Calculated properties

Within r2SCAN+D3(BJ), C₈H₆N₂O₂Te₄ (space group P1̄, No. 2) (at 8 GPa) is found to have an average volume per atom of 11.1 Å³/atom.
Na₂Li₂TaO₄ (space group C2/m, No. 12) was studied in DFT (PBEsol), where its average volume per atom equals 11.7 Å³/atom.
GeHfO₃ (space group Pm3̄m, No. 221) (at 6 GPa) was studied in PET-OMAD-S (machine-learned potential), where its average volume per atom equals 12.9 Å³/atom.
Within PET-OMat-S (machine-learned potential), LaMn7O12 (space group Im-3) (at 6 GPa) is found to have an average volume per atom of 10.5 Å³/atom.
NbPt2Al (space group Fm-3m) was studied in DFT (PBEsol), where its average volume per atom equals 15.7 Å³/atom.
Within MACE-MPA-0 (machine-learned potential), Rh₂Co₃ (space group I4/mmm, No. 139) (at 4 GPa) is found to have an average volume per atom of 12.2 Å³/atom.
CoPt₅ (space group C2/m, No. 12) (at 16 GPa) was studied in MACE-MPA-0 (machine-learned potential), where its average volume per atom equals 14.2 Å³/atom.
PtPdSi₄ (space group R3̄m, No. 166) was studied in DFT (LDA), where its average volume per atom equals 15.8 Å³/atom.